Calculated properties

Compound & Symmetry & Functional & Remark & ΔE$_{mix}$ vs. Pm$\bar{3}$m K$_3$AuO and Pm$\bar{3}$m Na$_3$AuO [meV/atom] \\
\hline
ordered K$_{0.5}$Na$_{2.5}$AuO & I4/mmm, No. 139 & DFT (PBE) & doubtful: the cell and its end members may not have kept one structure & 21.09 \\